Computed values

crystal, symmetry, case, functional, remark, result
ReSSe, -, 2D form, DFT (LDA), -, N(E) within ~0.2 eV of EF 0.497 states/eV per atom; mean 2D Young's modulus 143.5 N/m
Ru2RhCo, P2/m, +1.12% [100]/[010] shear strain, DFT (LDA), -, N(E) within ~0.2 eV of EF 1.124 states/eV per atom; mean magnitude of the group velocity on the Fermi surface 4.624 10⁵ m/s; strain energy per atom 1.046 meV per atom; shearing stress (τ) 2.398 GPa
Sn2GeSi, Pmm2, "+1.5% biaxial strain in the (001) plane, other dimensions held", DFT-PBEsol, -, N(E) within ~0.2 eV of EF 0.071 states/eV per atom; strain energy per atom 4.389 meV per atom; mean in-plane stress (negative in compression) 1.793 GPa
AlBNSb, Pmm2, -, PW91, -, N(E) within ~0.2 eV of EF 0.261 states/eV per atom; mean magnitude of the group velocity on the Fermi surface 6.974 10⁵ m/s
MoReS2Se2, P3m1, at 4.5 GPa, DFT-PBE, -, N(E) within ~0.2 eV of EF 0.410 states/eV per atom
FeCoMn2, Fm-3m, -, revPBE, -, N(E) within ~0.2 eV of EF 0.875 states/eV per atom; mean magnitude of the group velocity on the Fermi surface 2.843 10⁵ m/s; spin polarization near the Fermi level 81.81 %; largest single-site spin moment (m_max) 2.651 μ_B
ScVSiGe, Pmc21, -2.4% biaxial strain in the (100) plane, rVV10, doubtful, N(E) within ~0.2 eV of EF 0.363 states/eV per atom
PbSrRu2O6, Fm-3m, -, DFT-PBEsol, -, N(E) within ~0.2 eV of EF 0.507 states/eV per atom; spin polarization near the Fermi level 13.83 %; largest single-site spin moment (m_max) 1.131 μ_B
MoFeB2, I41md, -, DFT (LDA), -, N(E) within ~0.2 eV of EF 0.544 states/eV per atom; spin polarization near the Fermi level -31.23 %; largest single-site spin moment (m_max) 1.573 μ_B
fluorite-type CoSi2, Fm-3m, "biaxial ε∥ = -1.5%, (110) plane", DFT-PBEsol, -, N(E) within ~0.2 eV of EF 0.335 states/eV per atom; mean magnitude of the group velocity on the Fermi surface 7.515 10⁵ m/s; strain energy per atom 6.414 meV per atom; mean in-plane stress (negative in compression) -5.542 GPa
Ti4TaC2N3, R3m, -, DFT-PBEsol, -, N(E) within ~0.2 eV of EF 0.370 states/eV per atom
ZrW2NbC4, Pmm2, at 5 GPa, DFT-r2SCAN, -, N(E) within ~0.2 eV of EF 0.532 states/eV per atom
WMo3N4, P-6m2, +3% uniaxial strain along [1-100], DFT-PBE, -, N(E) within ~0.2 eV of EF 0.374 states/eV per atom
AuCuSn2, P-3m1, under uniaxial strain of -1.5% in the [1-100] direction, DFT (LDA), "doubtful: the k-mesh, or the interpolation on it, may be too coarse", N(E) within ~0.2 eV of EF 0.344 states/eV per atom; mean magnitude of the group velocity on the Fermi surface 10.94 10⁵ m/s
NiCu2Al, R-3m, +0.75% uniaxial strain along [0001], DFT (LDA), -, N(E) within ~0.2 eV of EF 0.604 states/eV per atom; mean magnitude of the group velocity on the Fermi surface 4.434 10⁵ m/s
SnSeTe, -, 2D form, DFT-PBE, -, N(E) within ~0.2 eV of EF 0.393 states/eV per atom; mean 2D Young's modulus 22.34 N/m
Pt2GeSi, Pmma, "biaxial ε∥ = -1.5%, (001) plane", DFT-PBE, -, N(E) within ~0.2 eV of EF 0.175 states/eV per atom; strain energy per atom 5.069 meV per atom; mean in-plane stress (negative in compression) -3.628 GPa
Ti3Nb2C2N3, Imm2, -, DFT (LDA), -, N(E) within ~0.2 eV of EF 0.412 states/eV per atom
CuIn, R-3m, on the lattice of AuIn, r²SCAN+rVV10, doubtful: it relaxed to a cell whose proportions differ from the given one's by over 8%, N(E) within ~0.2 eV of EF 0.410 states/eV per atom; mean magnitude of the group velocity on the Fermi surface 12.59 10⁵ m/s
FeCoPtRh, Pmmm, in the unit cell of FeCoPtNi, BLYP, -, N(E) within ~0.2 eV of EF 1.104 states/eV per atom; mean magnitude of the group velocity on the Fermi surface 3.140 10⁵ m/s; spin polarization near the Fermi level 17.95 %; largest single-site spin moment (m_max) 2.654 μ_B
AgIn2, R3m, external pressure of 2 GPa, PBE+D3(BJ)+SOC, -, N(E) within ~0.2 eV of EF 0.387 states/eV per atom
ZnSiTe3, R3c, -, WC, doubtful, N(E) within ~0.2 eV of EF 0.300 states/eV per atom
Zr2CN, R-3m, -0.75% biaxial strain in the (0001) plane, DFT-r2SCAN, -, N(E) within ~0.2 eV of EF 0.237 states/eV per atom; mean magnitude of the group velocity on the Fermi surface 8.636 10⁵ m/s
HfPdNi2Ge2, P4mm, +2.4% [100]/[001] shear strain, DFT-PBE, -, N(E) within ~0.2 eV of EF 0.988 states/eV per atom
HfWN2, Imm2, -, DFT-PBE, -, N(E) within ~0.2 eV of EF 0.271 states/eV per atom
Ta2PtCu, P4/mmm, -, r²SCAN+SOC, -, N(E) within ~0.2 eV of EF 0.846 states/eV per atom
rock-salt TiN, Fm-3m, +0.75% uniaxial strain along [111], DFT-PBEsol, -, N(E) within ~0.2 eV of EF 0.406 states/eV per atom; mean magnitude of the group velocity on the Fermi surface 7.261 10⁵ m/s; strain energy per atom 0.683 meV per atom; uniaxial stress (tension positive) 3.238 GPa
SbVS4, P-6m2, -, PBE+D3(BJ), -, N(E) within ~0.2 eV of EF 0.530 states/eV per atom; spin polarization near the Fermi level -29.04 %; largest single-site spin moment (m_max) 0.784 μ_B
CoNiSi4, P4/mmm, -3% biaxial strain in the (001) plane, WC, -, N(E) within ~0.2 eV of EF 0.180 states/eV per atom
Ti3Co3GeSi2, P-6, -, WC, -, N(E) within ~0.2 eV of EF 0.779 states/eV per atom
ZrSnSe4, -, "sheet, -0.8% biaxial strain in its plane", revPBE, -, N(E) within ~0.2 eV of EF 0.189 states/eV per atom
Pt3PdGeSi3, Pm, +2% uniaxial strain along [010], DFT-r2SCAN, -, N(E) within ~0.2 eV of EF 0.229 states/eV per atom; strain energy per atom 2.764 meV per atom; uniaxial stress (tension positive) 2.939 GPa